First-principles data

Compound; Space group; Case; Functional; Remark; Result
cobalt disilicide (CoSi2); Fm-3m, no. 225; isolated [110] nanowire with a diameter of 0.62 nm, made, 9 atoms/cell, cell formula Co3Si6; r²SCAN; -; "fraction of bulk bonds broken in the ideal cut (bond cutoff 2.76 Å) 36 %; undercoordinated atom fraction (as cut, before relaxation) 100 %"
N2H4(ads) on Si0.5Ge0.5(100)-(2×1)-Cl, with two Cl per dimer, one on each atom; -; molecularly adsorbed at 0.82 per nm²; r2SCAN+rVV10; one random arrangement of the alloy; "surface deformation energy 1.41 eV; adsorbate strain energy (distortion/interaction analysis) 0.16 eV; interaction energy between the deformed adsorbate and the deformed surface -2.30 eV; E_ads,nl (nonlocal dispersion part of the adsorption energy) -0.28 eV; ZPE change on adsorption 0.11 eV; highest harmonic ν̃ of the adsorbate 3512 cm-1"
elementary step hfac* + CH3OH* → H(hfac)* + CH3O* over Ru(0001); -; Hhfac: hexafluoroacetylacetone (enol), hfac: hexafluoroacetylacetonate; harmonic transition-state theory on r2SCAN+rVV10//rev-vdW-DF2; "the same calculation in rev-vdW-DF2 missed its lab check on barriers; a lower minimum lies just before the saddle"; "log10(kf/s⁻¹) at 200 °C, per site at unit coverages 11.7; log10(kf/s⁻¹) at 300 °C, per site at unit coverages 11.6; log10(kf/s⁻¹) at 400 °C, per site at unit coverages 11.6"
the first intermediate in the aqueous cleavage of the Y-O bond of YCl2(H2O)-OY(OH)2(H2O) (a cluster model of Y2O3) by HF; -; "3 further explicit waters, etchant at 1 mol/L, a path on which the metal first binds the new group; at this point: with the bond whole and a new group other than water on the metal"; ωB97M-V/SMD//B3LYP-D4; -; "Y(central)–O(leaving) Wiberg index 0.42; intrinsic atomic orbital partial charge on the central yttrium atom 1.21 e; IAO atomic charge on the departing O atom -0.83 e; Wiberg bond index of the newly formed Y–F bond 0.52"
clean W(110); -; "reaction HfCp(NMe2)3 → C11H22HfN3* + H* (by C-H scission; HfCp(NMe2)3 = (cyclopentadienyl)tris(dimethylamido)hafnium) at a full inhibitor layer of ethanethiol (bound by EtSH → C2H5S* + ½ H2; 6.1 per nm²), less one molecule per cell,, in-plane cell area 1.48 nm², pressure of the gas 10 Pa"; transition-state theory on optB88-vdW//r2SCAN+rVV10; "not checked against measurements; a product has no bond to the surface, and might desorb; with estimated vibrations"; log10 of the rate constant of the reverse reaction in s⁻¹ at 250 °C 8.5
amorphous In-Ga-O with In:Ga = 1:2; -; "O atom (bonded to 1 In and 2 Ga; 3.96 Å from the defect) at an O vacancy holding one H (charge -1; as H on metal; the missing O was bonded to 2 In and 1 Ga; nearest metals Ga at 1.5 Å, In at 2.0 Å, In at 2.4 Å, Ga at 3.0 Å and Ga at 3.4 Å)"; LAK on r2SCAN geometries; "such values missed their lab check; a learned potential made the glass; metals trap two of the electrons, and in HSE06 such forms are almost never as stable as charge +1"; electric quadrupole coupling constant C_Q of the O-17 nucleus -5.04 MHz
polar orthorhombic (Pca21) Hf0.5Zr0.5O2 with La on 3.12% of the cation sites, Y on 3.12% of the cation sites and compensating vacancies on 1.56% of the O sites; -; stress-free, one quasi-random Hf15Zr15LaYO63 cell, uniform polarization reversal through the tetragonal structure; r²SCAN; not checked against measurements; "energy barrier to polarisation reversal, ΔEb 54.8 meV per formula unit; energy of the polarization-reversed state with respect to the starting state, for a fixed dopant arrangement 28.6 meV per formula unit; c-axis spontaneous polarization, half the polarization change on switching 46.3 μC cm⁻²"
RuAl; Pm-3m; free-standing 1.05 nm thick (110) film, 5 atomic layers, 300 K, current along [001]; r²SCAN; "not checked against measurements; magnetic here, unlike the bulk, perhaps spuriously; functionals differ widely on its moments"; "ballistic conductance divided by width (Gb/W) 15.3 G₀/nm; ballistic conductance normalised to cross-sectional area 1.13 ×10¹⁵ S/m²; ratio of ballistic conductance per cross-sectional area to that of the bulk 0.888; σ/σ_bulk (same constant τ) 0.689; percentage of ballistic conductance carried by majority-spin electrons 48 %"
In-Ga-Zn oxide (amorphous, 1:3:6 metal atomic ratio); -; "Zn atom (bonded to 4 O; 3.72 Å from the defect) at interstitial H (charge -1; as a hydroxyl; nearest metals Zn at 2.4 Å, Zn at 2.4 Å, Zn at 2.6 Å, Ga at 2.7 Å and Ga at 2.8 Å)"; r²SCAN; "not checked against measurements; a learned potential made the glass; metals trap two of the electrons, and in HSE06 such forms are almost never as stable as charge +1; includes a lasting rearrangement of the glass; without the cell's charged background, about 0.2 eV higher per unit of positive charge; with the core hole its sign may differ"; "initial-state Zn 1s binding energy relative to the average for zinc in the defect-free film 0.02 eV; initial-state Zn 1s core-level shift (CLS) from the same atom's binding energy in the pristine structure 0.11 eV"
gaseous SiCl2(NEtMe); -; name: dichloro(ethylmethylamido)silicon; ωB97X-D3(BJ); -; zero-point vibrational energy (ZPVE) 3.148 eV
single N adatom on uncoated ZrN(100); -; -; transition-state theory on RPBE; "the same calculation in r2SCAN+rVV10 missed its lab check on barriers; the program warned about an electronic state; the prefactor is assumed, and may be tenfold off"; "rate constant k_hop(25 °C) per path, easiest direction 940 s⁻¹; rate constant k_hop(100 °C) per path, easiest direction 110000 s⁻¹; rate constant k_hop(250 °C) per path, easiest direction 2.8e+07 s⁻¹; rate constant k_hop(400 °C) per path, easiest direction 6.3e+08 s⁻¹"
polar orthorhombic ZrO2(111) thin film (space group Pca2_1) with vanadium-terminated VN(111) top and bottom electrodes shorted together; -; film thickness 6 cation planes, misfit strain taken up by rock-salt VN, sharp interfaces, no domain walls, P measured from cubic fluorite; LDA on r2SCAN+rVV10 geometries; "not checked against measurements; the electrode is strained by up to 6.5%; an electrode reconstructed; the film became distorted at an interface"; out-of-plane electric field Ez inside the film (negative if antiparallel to P) 1.7 MV/cm